optB88-vdW//PBE0-D3(BJ) gives the gas-phase reaction Al(CH3CH(CH2)CH3)Cl2 → Al(CH3)Cl2 + CH3CHCH2 (remark: the same calculation in ωB97M-V missed its lab check on main-group barriers) a ΔH‡_298 (single step) of 130.7 kJ/mol.
r²SCAN-D4//PBE0-D3(BJ) gives the gas-phase reaction Al(CH2CHCH2)I2 → AlHI2 + CH2CCH2 (remark: the same calculation in ωB97M-V missed its lab check on main-group barriers; the saddle lies below the separated products) a ΔH‡_298 (single step) of 170.2 kJ/mol.
PBE0-D3(BJ) predicts that the gas-phase reaction GaH2(SH) → GaH + H2S (remark: not checked against measurements) has a ΔH^‡(298 K), single step of 220.2 kJ/mol and an entropy of activation at 298 K and 1 bar (one step) of 14 J/(mol K).
r²SCAN-D4//ωB97X-D3(BJ) predicts that the gas-phase proton-transfer reaction SiH2Cl2 + N2H4 → SiH2ClNHNH2 + HCl (remark: the same calculation in ωB97M-V missed its lab check on activation energies; the saddle lies below the separated products) has a H(TS) − H(separated reactants) at 298 K on the singlet (S = 0) surface of 11.2 kJ/mol.